Simulation summary

LaAu₆ in C2/c, no. 15 | r2SCAN | average Bader volume per La atom 20.1 Å3 | average Bader volume per Au atom 20.1 Å3
RbMgPuSe₃ in Cmcm, no. 63 | r2SCAN+rVV10 | average Bader volume per Rb atom 29.3 Å3 | average Bader volume per Mg atom 6.4 Å3 | average Bader volume per Pu atom 21.7 Å3 | average Bader volume per Se atom 41.6 Å3
SrTaS₃ in Pnma, no. 62 | r2SCAN | average Bader volume per Sr atom 17.8 Å3 | average Bader volume per Ta atom 12.7 Å3 | average Bader volume per S atom 25.2 Å3
CsLuCr2O8 in P-3m1 | r2SCAN | average Bader volume per Cs atom 35.6 Å3 | average Bader volume per Lu atom 12.0 Å3 | average Bader volume per Cr atom 7.4 Å3 | average Bader volume per O atom 18.5 Å3
KTlCu₂F₆ in I422, no. 97 | r2SCAN+U | average Bader volume per K atom 18.2 Å3 | average Bader volume per Tl atom 24.2 Å3 | average Bader volume per Cu atom 8.9 Å3 | average Bader volume per F atom 13.0 Å3
NaBiWMoO₈ in I-4, no. 82 | r2SCAN | average Bader volume per Na atom 8.2 Å3 | average Bader volume per Bi atom 16.4 Å3 | average Bader volume per W atom 10.1 Å3 | average Bader volume per Mo atom 9.7 Å3 | average Bader volume per O atom 14.3 Å3
LaAuS in R-3m, no. 166 | r2SCAN+rVV10 | average Bader volume per La atom 21.6 Å3 | average Bader volume per Au atom 26.0 Å3 | average Bader volume per S atom 29.0 Å3
Zn₅Ga₈Al in I-4, no. 82 | r2SCAN | average Bader volume per Zn atom 15.5 Å3 | average Bader volume per Ga atom 18.6 Å3 | average Bader volume per Al atom 15.8 Å3